First-principles data

When an In atom (with a share of the trapped electrons; neighbours O at 2.09, 2.14 and 2.15 Å; nearest metal In at 2.89 Å; 2.1 Å from the defect) at an O vacancy holding one H (charge -1; as H on metal; the missing O was bonded to 4 In; nearest metals In at 2.1 Å, In at 2.1 Å, In at 2.5 Å, In at 2.6 Å and In at 2.8 Å) in amorphous In-Ga-Zn oxide (In:Ga:Zn = 3:1:1) is calculated with r2SCAN (remark: a learned potential made the glass; it may ionize in a larger cell; metals trap two of the electrons, and in HSE06 such forms are almost never as stable as charge +1), the change in s-orbital occupation in the atomic sphere relative to the same atom in the defect-free structure is 0.17.
We ran rev-vdW-DF2 on the band of the symmetric Rh-Al stretch of Al bonded to two C and three Rh (mixed with the motion of the slab's own bonds; one mode per cell) at the reacting site before the step Cl* + AlMe2* → AlMe2Cl (earlier: AlMe2Cl monomer dissociates at its bond to Cl) on clean Rh(111) (cell covering 1.0 square nanometres) (remark: not checked against measurements) and found that its IR intensity per cell from the dynamic dipole normal to the surface is 3.2 km/mol.
We ran optB86b-vdW on r²SCAN geometries on Os on a lattice site (OsMo) in molybdenum [Im-3m, #229] (remark: not checked against measurements) and found that its solution energy of Os relative to bulk Os is 0.51 eV.
We ran BEEF-vdW on rev-vdW-DF2 geometries on an ordered monolayer of the silanetriol C2H8O3Si (O-H* + R-Si(OH)3 → O-Si(OH)2R* + H2O, R = ethyl) on 4H-polytype SiC(0001) with every topmost Si atom bearing one OH (2-molecule cell, 4.88 molecules/nm²) (remark: this kind of calculation missed its lab check; on the hexagonally stacked one of this polytype's two terraces; such changes were mostly too negative; the silanes aren't cross-linked; the uncoated slab has two close forms, which differ in work function) and found that its work function shift ΔΦ on coating (vacuum-level step, excluding band bending) is -0.15 eV.
We ran LAK on r²SCAN geometries on a Ga atom (bonded to 5 O; 3.20 Å from the defect) at an O vacancy (charge +2; the missing O was bonded to 3 Ga; nearest metals Ga at 1.8 Å, Ga at 2.0 Å, Ga at 2.4 Å, Ga at 3.2 Å and Ga at 3.2 Å) in gallium zinc oxide (amorphous, 5 Ga per 1 Zn) (remark: such values missed their lab check; a learned potential made the glass) and found that its quadrupole interaction constant C_Q of the ⁷¹Ga nucleus is -18.6 MHz.
When gaseous IrCp(SMe2) (name: (cyclopentadienyl)(dimethyl sulfide)iridium) is calculated with binary-encounter-Bethe (BEB) theory on G0W0 levels//ωB97X-D3(BJ) (remark: not checked against measurements; a ground state's spin is unsure), the total electron ionization cross section at 8 eV is 1.24 Å², the total electron ionization cross section at 10 eV is 3.41 Å², the total electron ionization cross section at 12 eV is 5.86 Å², the total electron ionization cross section at 15 eV is 9.83 Å², the total electron ionization cross section at 20 eV is 16.8 Å² and the total electron ionization cross section at 30 eV is 26.0 Å².
When MoP [P-6m2] (WC-type structure, in shear on (10-10) along [-12-10], other stresses relaxed) is calculated with r2SCAN, the shear component of the Cauchy stress at an imposed shear strain of 1.4% is 1.70 GPa, the shear component of the Cauchy stress at an imposed shear strain of 3.5% is 4.21 GPa, the shear component of the Cauchy stress at an imposed shear strain of 7% is 8.15 GPa, the shear component of the Cauchy stress at an imposed shear strain of 10.5% is 11.6 GPa, the shear component of the Cauchy stress at an imposed shear strain of 14% is 14.4 GPa and the shear component of the Cauchy stress at an imposed shear strain of 17.5% is 16.4 GPa.
We ran binary-encounter-Bethe (BEB) theory on G0W0 levels//ωB97X-D3(BJ) on gaseous BMeBr2 (name: dibromo(methyl)borane) (remark: not checked against measurements) and found that its total electron ionization cross section at 12 eV is 0.477 Å², its total electron ionization cross section at 15 eV is 2.31 Å², its total electron ionization cross section at 20 eV is 5.71 Å², its total electron ionization cross section at 30 eV is 10.0 Å², its total electron ionization cross section at 50 eV is 13.0 Å² and its total electron ionization cross section at 70 eV is 13.3 Å².
We ran rev-vdW-DF2 on W in place of one Ti atom 1.0 Å below the Si-terminated C49-TiSi2(021) surface (axes a < c < b) (remark: the real surface would probably be partly covered by its own adatoms) and found that its height of the tungsten atom over the uppermost atoms of the pristine surface is -1.26 Å, its deviation of the tungsten atom from the regular lattice position is 0.21 Å, its W–Si nearest-neighbour distance is 2.49 Å, its Bader net atomic charge Q(W) is 0.17 e and its maximum host-atom displacement is 0.15 Å.
We ran rev-vdW-DF2 on a 6-layer stack of BN in Ab Bc Ca Bc Ab Bc stacking (registry given bottom first, anions in caps) (remark: not checked against measurements) and found that its interlayer distance between the facing atomic planes of layers 1 and 2 from the bottom is 3.272 Å, its interlayer distance between the facing atomic planes of layers 2 and 3 from the bottom is 3.261 Å, its interlayer distance between the facing atomic planes of layers 3 and 4 from the bottom is 3.260 Å, its interlayer distance between the facing atomic planes of layers 4 and 5 from the bottom is 3.258 Å and its interlayer distance between the facing atomic planes of layers 5 and 6 from the bottom is 3.269 Å.
We ran r²SCAN on r²SCAN+rVV10 geometries on an Al atom (in a molecule with no bond to the surface; bonded to 3 C) of intact adsorbed AlEt3 on Ru(0001)-(1×1)-H with H in all fcc hollows (at a coverage of 0.99/nm²) and found that its initial-state Bader charge of Al (no core hole) is 2.21 e.
We ran CCSD(T)//ωB97X-D3(BJ) on the gas-phase ligand exchange CoCl2 + SiH2Cl2 → CoHCl + SiHCl3 (remark: not checked against measurements; the saddle lies below the separated products; its basis overbinds saddles with such heavy atoms, so the barrier is probably too low) and found that its enthalpy of activation at 298 K relative to the separated reactants on the quartet path is 47.8 kJ/mol.
When an In atom (bonded to 5 O; 2.59 Å from the defect) at an O vacancy (charge +2; the missing O was bonded to 2 In and 1 Ga; nearest metals Ga at 2.3 Å, In at 2.5 Å, In at 2.6 Å, Zn at 2.9 Å and In at 3.1 Å) in amorphous 3:2:1 indium-gallium-zinc oxide is calculated with r2SCAN (remark: not checked against measurements; a learned potential made the glass; without the cell's charged background, about 0.2 eV higher per unit of positive charge; with the core hole its sign may differ), the initial-state ΔBE(In 1s) vs. the In mean in the defect-free film is 0.36 eV and the initial-state chemical shift of the In 1s XPS binding energy from the same atom's defect-free value is 0.22 eV.
We ran HSE06 on r²SCAN+rVV10 geometries on wurtzite-type AlN containing O at 6.25% of anion sites and charge-balancing cation vacancies at 2.08% of cation sites ((0001) film at -2% biaxial strain, Al47N45O3 cell, uniform polarization reversal through the layered hexagonal structure) and found that its calculated band-gap energy (at the transition state) is 5.08 eV.
We ran r2SCAN on Ge_As substitutional defect at a 30° Shockley partial with Ga core in gallium arsenide [F-43m, #216] (Burgers vector 1/6⟨112⟩, line along ⟨110⟩, glide plane (111), core structure: glide set, with its core atoms paired along the line, one defect per 16.0 Å of line) (remark: this method missed its lab check in Si; only the best place tried, as it's hardly bound or is repelled; includes the potential of a charged line, which depends on the cell) and found that its dislocation binding energy with the Fermi level at the middle of the band gap, positive if attractive, defect charge -1 in the bulk and +1 at the dislocation core is -0.02 eV.
We ran HSE06 on the B-F pair (B_Ga–F_i) in wurtzite gallium nitride (charge 0, spin 1/2, about Cs symmetry, nucleus: Ga with 4 N at 1.94 to 1.96 Å, 2.97 Å from the atom with the most spin, mean of 2 alike) (remark: the isotropic part lacks core polarization) and found that its smallest-magnitude principal value of the ⁶⁹Ga hyperfine tensor is -2.46 MHz, its ⁶⁹Ga principal hyperfine coupling constant (second largest in magnitude) is -4.07 MHz and its largest-magnitude principal value of the ⁶⁹Ga hyperfine tensor is -4.32 MHz.
We ran HSE06 at r²SCAN's lattice on Si on La's site next to a vacancy of La in hexagonal La2O3 [P-3m1] (charge -2, C1 but nearly Cs symmetry, local vibrational mode: the 3rd highest of 5) (remark: its lab check passed, but had no case like this) and found that its ω_harm is 829 cm^-1.
We ran B3LYP-D4/C-PCM on the intermediate in the aqueous cleavage of the Ge-O bond of Ge(OH)3-OSiH3 (a cluster model of SiGe's oxide) by H3PO4 (no further explicit waters, etchant at 1 mol/L, associative path; at this point: adduct) and found that its Ge–O distance to the leaving group is 2.150 Å.
We ran HSE06 on B on Al's site next to Sc on Al's site in wurtzite AlN [P63mc] (charge +1, spin 1/2, about Cs symmetry, nucleus: N with 4 Al at 1.87 to 1.90 Å, 2.91 Å from the atom with the most spin, mean of 2 alike) and found that its principal component of A(¹⁴N) with the smallest absolute value is 1.06 MHz, its principal component of A(¹⁴N) with the second-largest magnitude is 1.06 MHz, its principal ¹⁴N hyperfine coupling constant of largest magnitude is 8.33 MHz and its core-polarization correction to the ¹⁴N Fermi-contact hyperfine coupling is -2.26 MHz.
When those unreacted O-H bonds that were held in place (4 per cell) around the step O-H* + MoO2Cl2 → O-MoO2Cl* + HCl on Si(111), with one OH on each top Si atom (1.2 nm² cell) is calculated with finite-field PBEsol (remark: not checked against measurements; an idealized termination; each bond is taken as a local mode), the pre-reaction IR intensity summed over their stretching modes, with the field perpendicular to the surface is 51 km/mol.
When InGaZnO4 in the R3m structure with 11.1% Se occupancy of the Ga positions (dopant density 1.4×10²¹ cm⁻³) (layered Ga/Zn ordering, periodically repeated neutral impurities of C_s symmetry, r2SCAN lattice of the pure host crystal, spin-orbit coupling not included) is calculated with LAK on r²SCAN geometries (remark: not checked against measurements; another form is close in energy, and other methods may prefer it), the rms electron–impurity matrix element times supercell volume at momentum transfer 0.73 Å⁻¹, 1.51 eV from the band edge is 100 eV Å³.
When nickel trialuminide [Pnma, #62] (Fe3C type, c < a < b setting, sheared along [001] on (110) with all other stresses zero) is calculated with RPBE (remark: the same calculation in r2SCAN missed its lab check; the crystal gives way abruptly), the theoretical shear strength at the first true-stress peak is 6.93 GPa.
We ran r2SCAN on In migration by the vacancy mechanism in NbSi2 [P6222] (on Si's site, paired with a vacancy of Si, rich limits set by the pure elements or spontaneous vacancies, ignoring other compounds) (remark: this method missed its lab check; diffusion in real samples may be far faster) and found that its E_a for diffusion, equilibrium c_v, Nb-rich is 2.31 eV and its E_a for diffusion, equilibrium c_v, Si-rich is 3.11 eV.
We ran r2SCAN on strontium fluoride [Fm-3m, #225] (fluorite phase, (001)[100] shear deformation with the remaining strain components free to relax) (remark: past the first instability in r2SCAN) and found that its shear component of the Cauchy stress at an imposed shear strain of 28% is 8.70 GPa, its shear component of the Cauchy stress at an imposed shear strain of 31.5% is 9.39 GPa, its shear component of the Cauchy stress at an imposed shear strain of 35% is 9.88 GPa, its shear component of the Cauchy stress at an imposed shear strain of 38.5% is 10.1 GPa, its shear component of the Cauchy stress at an imposed shear strain of 42% is 10.2 GPa and its shear component of the Cauchy stress at an imposed shear strain of 45.5% is 9.98 GPa.
When a periodic (001) heterostructure of alternating SrTiO3 and LaScO3 perovskite layers (1/1 layers, relaxed at zero stress, Pc, referred to pseudocubic axes, a ≤ b, uniform domain at 0 K, clamped) is calculated with r²SCAN+rVV10 with PBEsol's Born charges and ε∞ (remark: this method missed its lab check; the cell is polar, so this may be a frozen ferroelectric's response; omits the quantum motion that keeps real SrTiO3 non-polar), the smallest principal static dielectric constant ε_s,min is 32.4, the intermediate principal static relative permittivity is 49.5 and the max. principal static k-value is 54.7.
We ran r2SCAN on a Ga atom (bonded to 5 O; 3.63 Å from the defect) at interstitial H (charge -1; as a hydroxyl; nearest metals Ga at 2.4 Å, Zn at 2.6 Å, In at 2.8 Å, Ga at 3.0 Å and Ga at 3.1 Å) in amorphous 2:3:1 indium-gallium-zinc oxide (remark: such values missed their lab check; a learned potential made the glass; metals trap two of the electrons, and in HSE06 such forms are almost never as stable as charge +1; includes a lasting rearrangement of the glass; the sign means little, as η is near 1) and found that its quadrupole interaction constant C_Q of the ⁷¹Ga nucleus is -24.9 MHz and its EFG asymmetry parameter η is 0.90.
When the removal of one surface atom as H2O(g) on initially bare α-Al2O3(1-102), after adsorbing 4.1 HF per nm² (1.22 nm² cell) is calculated with r²SCAN+rVV10 (remark: not checked against measurements; an upper bound), the minimum removal energy over the sites sampled, any ligands coming from the surface is 2.60 eV.
We ran LAK on r²SCAN geometries on an O atom (bonded to 1 Ga and 2 Zn; 3.34 Å from the defect) (the higher in coupling of 2 such) at an O vacancy (charge 0; the missing O was bonded to 1 Ga and 3 Zn; nearest metals Zn at 1.5 Å, Zn at 1.6 Å, Zn at 1.9 Å, Ga at 1.9 Å and Zn at 3.7 Å) in gallium zinc oxide (amorphous, 1 Ga per 1 Zn) (remark: such values missed their lab check; a learned potential made the glass) and found that its ¹⁷O quadrupolar coupling constant C_Q is 5.00 MHz.
We ran r²SCAN+rVV10//rev-vdW-DF2 on solid Fe2(C2H4OSe2)(CO)6 (C2H4OSe2 has SMILES [Se-]COC[Se-]) (molecular crystal, space group P21, 2 formula units per primitive cell, an ordered model of a disordered crystal) (remark: the same calculation in rev-vdW-DF2 missed its lab check on differences between like compounds) and found that its electronic energy change on sublimation (no vibrational terms) is 116.4 kJ/mol and its ΔH_sub(298 K) is 111.4 kJ/mol.
We ran LAK on r²SCAN geometries on a Ga atom (bonded to 4 O; 4.00 Å from the defect) at an O vacancy with one H 2.8 Å away (charge -1; as H on metal; the missing O was bonded to 3 Ga; the metals nearest to the vacant site are Ga at 1.5 Å, Ga at 1.7 Å, Ga at 2.2 Å, Ga at 3.2 Å and Ga at 3.3 Å) in indium gallium oxide (amorphous, 1 In per 5 Ga) (remark: such values missed their lab check; a learned potential made the glass; metals trap two of the electrons, and in HSE06 such forms are almost never as stable as charge +1) and found that its quadrupole interaction constant C_Q of the ⁷¹Ga nucleus is 29.4 MHz.
When subsurface interstitial O under the Al/Co-terminated CoAl(110) surface (the most weakly bound atom of an adsorbed layer of 4.4 O atoms/nm² (3 per cell), with the others left on the surface, most stable site up to 2.15 Å deep) is calculated with RPBE on rescaled rev-vdW-DF2 geometries (remark: the same calculation in rev-vdW-DF2 missed its lab check on pure metals), the energy relative to the O adatom is 1.87 eV.
We ran RPBE on a Ge dangling bond backed by two Ge atoms and one Si atom near the interface of SiO2 on Si0.25Ge0.75(001) at its own lattice constant (0.5 Å into the Si0.25Ge0.75 from interface 2, total charge 0, reaction: Ge• + HF → Ge-F + H) (remark: one path at one site in one model; not checked against measurements) and found that its reaction energy ΔE_r (E_FS − E_IS) is 1.63 eV.